| Compound | Space group | Functional | Result |
|---|---|---|---|
| Li2RuH6 | Immm | hybrid DFT (HSE06) | calculated direct band gap 2.34 eV; calculated band gap with SOC 2.15 eV |
| Na2LaBiO4 | P2/m | DFT (r2SCAN) | bandgap (r2SCAN, SOC not included) 2.21 eV |
| Y2Pt2Bi | P4/mbm | DFT (r2SCAN) | C11 143 GPa; C12 86.3 GPa; C13 77.7 GPa; C33 141 GPa; C44 38.4 GPa; C66 39.2 GPa |
| ScZrZn17 | R3m | DFT (r2SCAN) | real part of the dielectric constant at a wavelength of 633 nm 4.1; imaginary part of the dielectric constant at a wavelength of 633 nm 29 |